First-principles data

crystal; system; theory; remark; energetically favored charge state with the Fermi level at the top of the valence band of amorphous InGa₃Zn₂O₈ [e]; defect charge state with the Fermi level at the conduction band edge of amorphous InGa₃Zn₂O₈ [e]
Mg_Ga defect near the interface between amorphous HfO₂ and the amorphous InGa₃Zn₂O₈ beneath it; at a depth of 0.5 Å in amorphous InGa₃Zn₂O₈ from interface 2, 4-fold coordinated by O; DFT (r2SCAN); "one site in one model; shallow levels aren't counted"; 1; -1